Task: estimate the r2SCAN-L result for LaScSe2O2 (Aea2) (remark: doubtful).
Answer: hole conductivity effective mass (directional harmonic mean) 0.582 m0

Q: What does mBJ give for TlCuAgInCl6 (R3) (remark: doubtful)?
A: The hole conductivity effective mass (directional harmonic mean) is 5.012 m0.

Task: estimate the DFT-PBEsol result for CaZnSbH (R-3m).
Answer: hole conductivity effective mass (directional harmonic mean) 0.158 m0, Hill shear modulus 32.78 GPa, Young's modulus E in the Hill approximation 80.42 GPa, C11 102.2 GPa and C12 31.14 GPa

Task: estimate the GAM result for Al5N2P3 (R3m).
Answer: hole conductivity effective mass (directional harmonic mean) 0.447 m0

Q: What does r2SCAN+D3(BJ) give for the silver zinc aluminum selenide AgZn2AlSe4 (I-42m)?
A: The hole conductivity effective mass (directional harmonic mean) is 0.401 m0.

Task: estimate the r2SCAN+rVV10 result for the aluminum scandium oxide AlSc3O6 (R3) (remark: doubtful).
Answer: hole conductivity effective mass (directional harmonic mean) 1.393 m0

Q: What does SG4 give for Li2AgAuTiS4 (I222)?
A: The hole conductivity effective mass (directional harmonic mean) is 0.700 m0.

Q: What does DFT (r2SCAN) give for MgLu2SiO6 (R-3) (remark: doubtful)?
A: The hole conductivity effective mass (directional harmonic mean) is 2.254 m0.

Task: estimate the DFT (r2SCAN) result for K3TaSeTe3 (R3m).
Answer: hole conductivity effective mass (directional harmonic mean) 0.714 m0

Q: What does DFT (r2SCAN) give for Cu2In2S3Te (C2)?
A: The hole conductivity effective mass (directional harmonic mean) is 0.262 m0.

Task: estimate the BLYP result for MgSeO4 (Pmn21).
Answer: hole conductivity effective mass (directional harmonic mean) 2.461 m0

Task: estimate the DFT-PBEsol result for TiSi5C6 (R3).
Answer: hole conductivity effective mass (directional harmonic mean) 1.530 m0, Hill shear modulus 128.6 GPa, Young's modulus E in the Hill approximation 319.9 GPa, C11 404.4 GPa and C12 145.0 GPa

Task: estimate the r2SCAN+D3(BJ) result for Rh3P3I5F (P31m) (remark: doubtful: the gap is so narrow that the bands may be inverted).
Answer: hole conductivity effective mass (directional harmonic mean) 0.483 m0

Q: What does DFT-PBEsol give for BeHgGeSe4 (I-4)?
A: The hole conductivity effective mass (directional harmonic mean) is 0.204 m0, the Hill shear modulus is 22.89 GPa, the Young's modulus E in the Hill approximation is 58.37 GPa, the C11 is 61.85 GPa and the C12 is 28.66 GPa.

Q: What does r2SCAN+D3(BJ)-ATM give for the calcium tin oxide CaSn3O4 (P-62c)?
A: The hole conductivity effective mass (directional harmonic mean) is 1.201 m0.

Q: What does TASK give for the dysprosium nickel oxide DyNi2O6 (P-31m)?
A: The hole conductivity effective mass (directional harmonic mean) is 2.170 m0 and the largest local spin magnetic moment μ_spin is 5.094 μB.

Task: estimate the DFT-PBEsol result for the gallium aluminum selenide GaAlSe2 (Pnma).
Answer: hole conductivity effective mass (directional harmonic mean) 0.660 m0, Hill shear modulus 21.75 GPa, Young's modulus E in the Hill approximation 54.35 GPa, ν_H 0.250 and longitudinal sound speed in the polycrystalline material 3.788 km/s

Q: What does MS-B86bl give for MgAgAsO4 (Cmcm) (remark: doubtful)?
A: The hole conductivity effective mass (directional harmonic mean) is 2.321 m0.

Task: estimate the DFT-PBEsol result for the rubidium potassium scandium chloride RbK2ScCl6 (R-3) (remark: doubtful).
Answer: hole conductivity effective mass (directional harmonic mean) 7.125 m0

Q: What does HSE06+D3(BJ) give for the gallium sulfide Ga2S5 (C2/m)?
A: The hole conductivity effective mass (directional harmonic mean) is 0.453 m0, the Hill shear modulus is 19.19 GPa, the Young's modulus E in the Hill approximation is 46.69 GPa, the Γ-point frequency of the computational cell's topmost phonon branch is 433.6 cm^-1 and the ν_H is 0.217.

Q: What does r2SCAN+rVV10 give for Ge3S5Se (R3)?
A: The hole conductivity effective mass (directional harmonic mean) is 0.479 m0.

Q: What does DFT-PBEsol give for the magnesium mercury zinc sulfide MgHgZn2S4 (I-42m)?
A: The hole conductivity effective mass (directional harmonic mean) is 0.390 m0, the Hill shear modulus is 23.87 GPa, the Young's modulus E in the Hill approximation is 64.09 GPa, the C11 is 84.15 GPa and the C12 is 57.51 GPa.

Q: What does PBEsol+U give for the zinc hafnium oxide Zn2HfO4 (Imma)?
A: The hole conductivity effective mass (directional harmonic mean) is 1.373 m0.

Q: What does rev-vdW-DF2 give for K2SnSeTe (P21/m)?
A: The hole conductivity effective mass (directional harmonic mean) is 0.421 m0.